gaseous WCl5(OSiMe3), name: pentachloro(trimethylsiloxo)tungsten
functional: binary-encounter-Bethe (BEB) theory on G0W0 levels//ωB97X-D3(BJ)
remark: not checked against measurements
σ_ion (total, electron impact, 12 eV): 0.835 Å²
σ_ion (total, electron impact, 15 eV): 4.97 Å²
σ_ion (total, electron impact, 20 eV): 13.9 Å²
σ_ion (total, electron impact, 30 eV): 25.8 Å²
σ_ion (total, electron impact, 50 eV): 34.9 Å²
σ_ion (total, electron impact, 70 eV): 36.5 Å²

ferroelectric Pca2_1 Hf0.5Zr0.5O2(001) film sandwiched between O-terminated RuO2(100) electrodes under short-circuit conditions, 8 cation planes thick, ordered alloy, rutile RuO2 strained to fit the film, abrupt single-domain model, polarization counted from cubic fluorite, with 1/2 O added for each outermost cation at its top interface, polarized away from the top interface
functional: TASK on r2SCAN+rVV10 geometries
remark: the same calculation in HSE06 missed its lab check; sensitive to spin; the film became distorted at an interface
E_C − E_F at the interface that the polarisation points away from: 4.73 eV
E_C − E_F at the interface that the polarisation points towards: 2.66 eV
Φ_p (P pointing away from the interface): 0.62 eV
hole barrier Φ_h at the interface with positive bound polarization charge: 2.69 eV

rutile TiO2, Ti-site Os, charge -1, spin 1/2, about C2h symmetry, nucleus: O with 3 Ti at 1.92 to 2.03 Å, 4.09 Å from the atom with the most spin, mean of 4 alike
functional: PBEsol on HSE06 geometries
isotropic hyperfine parameter a for ¹⁷O: -0.22 MHz
anisotropic ¹⁷O hyperfine coupling constant b (A∥ = a + 2b): -0.28 MHz
spin density integrated over the atom's Voronoi cell: 0.001 electrons

solid SnF4 (space group I4/mmm), etch reaction SnF4(s) + 4 CH3COOH(g) → Sn(CH3COO)4(g) + 4 HF(g)
functional: RPBE//r2SCAN+rVV10
remark: only r2SCAN+rVV10 has a lab check's verdict
total reaction energy per atom removed: 0.59 eV

bare h-La2O3(0001), N atom (bonded to H and 2 Si, and to La of the surface) of intact adsorbed SiMe3(NHSiMe3), coverage 0.83 per nm²
functional: r2SCAN ΔSCF on r2SCAN+rVV10 geometries
remark: not checked against measurements
initial-state part of the N 1s shift (relative to N bonded to H and 2 Si in gaseous SiMe3(NHSiMe3)): 0.74 eV

gallium arsenide GaAs, Ga-site Ir, charge 0, spin 1, about Cs symmetry, nucleus: Ga with 4 As at 2.45 to 2.47 Å, 4.04 Å from the atom with the most spin, mean of 3 alike
functional: HSE06
remark: the ground state is unsure
spin density integrated over the atom's Voronoi cell: 0.031 electrons
s-orbital spin population in the atom's PAW sphere: 0.009 electrons
atomic p spin population ρ_p (PAW sphere): 0.014 electrons
integrated d spin density inside the atomic PAW sphere: 0.004 electrons

aluminum nitride AlN, pair made of Al-site B and H in an interstitial position, charge 0, spin 1/2, about Cs symmetry, nucleus: Al with 4 N at 1.89 to 1.93 Å, 3.13 Å from the atom with the most spin, mean of 2 alike
functional: HSE06
remark: this charge is never the stable one
²⁷Al C_Q: 1.91 MHz
η_Q: 0.82
spin density integrated over the atom's Voronoi cell: 0.012 electrons
s-orbital spin population in the atom's PAW sphere: 0.002 electrons
atomic p spin population ρ_p (PAW sphere): 0.003 electrons
integrated d spin density inside the atomic PAW sphere: 0.002 electrons

the reaction NH2* → NH* + H* on Rh(211) precovered with 9.4 NH per nm², 1.07 nm² cell
functional: r2SCAN+rVV10//rev-vdW-DF2
remark: not checked against measurements; the slab's lower magnetic state isn't used
ΔE of reaction with adsorbates at infinite separation: 0.86 eV

beta-Ga2O3, pair made of Ga-site Al and Ga-site Sn, charge +1, on the Ga site with 6 O at 1.94 to 2.07 Å, atom: Al with 6 O at 1.86 to 2.05 Å, part of the defect
functional: r²SCAN
Al Bader charge q (ground state): 2.53 e

low-density amorphous structure of InGaZnO4 at 5.24 grams per cubic centimetre, In atom (neighbours O at 2.05, 2.07, 2.14, 2.16 and 2.20 Å; nearest metal Zn at 3.04 Å; 5.11 Å from the defect) at an O vacancy with one H 2.5 Å away (charge 0; as H on metal; the missing O was bonded to 1 Ga and 2 Zn; the metals nearest to the vacant site are Ga at 1.7 Å, Zn at 1.8 Å, Zn at 2.2 Å, Ga at 3.5 Å and Zn at 3.6 Å)
functional: LAK on r2SCAN geometries
remark: a learned potential made the glass; this form is never the stable one in HSE06
s-orbital spin population in the atom's PAW sphere: 0.002 electrons
p-electron spin moment of the atom within its PAW sphere: 0.002 electrons
d contribution to the atomic spin moment inside the PAW sphere: 0.001 electrons

aqueous conversion of [Zn(C5H7O2)2(H2O)2] (octahedral, singlet, ligand bound by 4 carbonyl O) to [Zn(C5H7O2)2] (tetrahedral, singlet, ligand bound by 4 carbonyl O), balanced by liquid water; ligand, in any protonation state: acetylacetonate
functional: r2SCAN-D4/SMD//B3LYP-D4 with no outer waters
remark: not checked against measurements
ΔG°(25 °C): 3.5 kJ mol⁻¹

bare monoclinic ZrO2(-111), band of the antisymmetric deformation of CH3 bonded to N (mixed with the umbrella of CH3 bonded to N; the lower in wavenumber of 2 such; one mode per cell) at the reacting site after the step SiMe3(NMe2) → SiMe3* + NMe2*, 1.3 nm² cell
functional: PBEsol
remark: not checked against measurements; the product may have lower forms; rough, from few k-points
in-plane infrared intensity I_x + I_y per cell: 9.6 km/mol